DFT results

Compound	Space group	Functional	Result	experiment
hexagonal Ce₃Al	-	BLYP	longitudinal sound velocity 3.01 km/s; transverse sound velocity vt 1.59 km/s; θD 172 K	-
Rb3Ta2AsS11	Cc	rev-vdW-DF2	enthalpy of formation -0.9 eV atom⁻¹	-
RbTi2(PO4)3	R-3c	rev-vdW-DF2	bulk modulus K 117 GPa	bulk modulus 104 GPa (R-3c, single crystal, high-pressure single-crystal XRD)
perovskite ytterbium ferrite	-	PBE0	optical permittivity ε_opt 5.00	-